Simulation summary

V3Te2 (I4/mmm) by r²SCAN (remark: the magnetic order is undecided) -> maximum local magnetic moment 1.77 μ_B, saturation magnetization 0.18 T, modulus of the electron spin polarization P(E_F) 41 %
CsK2CrO4 (I-42m, #121) by r2SCAN+U (remark: the magnetic order is undecided) -> maximum local magnetic moment 0.78 μ_B, saturation magnetization 0.07 T, lowest energy among non-FM spin configurations, referenced to FM 0.0 meV per magnetic atom
Na5Pu3O12 (R-3, #148) by r²SCAN -> maximum local magnetic moment 1.77 μ_B, saturation magnetization 0.21 T
Mn2TiRuO6 (R3) by r²SCAN -> maximum local magnetic moment 3.81 μ_B, saturation magnetization 0.88 T, modulus of the electron spin polarization P(E_F) 100 %, lowest energy among non-FM spin configurations, referenced to FM 43 meV per magnetic atom
Cr2SeS2 (P1) by r²SCAN -> maximum local magnetic moment 2.74 μ_B, saturation magnetization 0.00 T, lowest energy among non-FM spin configurations, referenced to FM -11 meV per magnetic atom
CsCu2F6 (I41/amd, #141) by r²SCAN -> maximum local magnetic moment 0.98 μ_B, saturation magnetization 0.00 T, modulus of the electron spin polarization P(E_F) 0.0 %, lowest energy among non-FM spin configurations, referenced to FM -41.6 meV per magnetic atom
zinc blende iron arsenide by r²SCAN -> maximum local magnetic moment 3.23 μ_B, saturation magnetization 0.00 T, modulus of the electron spin polarization P(E_F) 0.0 %, lowest energy among non-FM spin configurations, referenced to FM -334 meV per magnetic atom [observed: FeAs (MnP type, Pnma): ordered moment = 0.5 μB (for Fe, double helix magnetic order)]
Mg2Co2O(OH)7 (P1, #1) by r²SCAN -> maximum local magnetic moment 2.52 μ_B, saturation magnetization 0.00 T, lowest energy among non-FM spin configurations, referenced to FM -3 meV per magnetic atom
Tl7Fe2O2Cl8 (P4/mmm) by r²SCAN -> maximum local magnetic moment 3.73 μ_B, saturation magnetization 0.00 T, lowest energy among non-FM spin configurations, referenced to FM -50 meV per magnetic atom
NbTe2 (niobium ditelluride) (P-3m1, #164) by r2SCAN+D4 -> maximum local magnetic moment 0.16 μ_B, saturation magnetization 0.01 T, modulus of the electron spin polarization P(E_F) 2 %, lowest energy among non-FM spin configurations, referenced to FM 0.0 meV per magnetic atom
CoICl (Cc) by r2SCAN+U -> maximum local magnetic moment 2.55 μ_B, saturation magnetization 0.00 T, lowest energy among non-FM spin configurations, referenced to FM -25 meV per magnetic atom
Na2NiTiO4 (P2/c, #13) by r²SCAN -> maximum local magnetic moment 1.62 μ_B, saturation magnetization 0.00 T, lowest energy among non-FM spin configurations, referenced to FM -3 meV per magnetic atom